Computed values

Calculations on orthorhombic MgDyRbTe3 [Cmcm, #63] with r2SCAN+rVV10 yield a heat of formation of -1.43 eV per atom.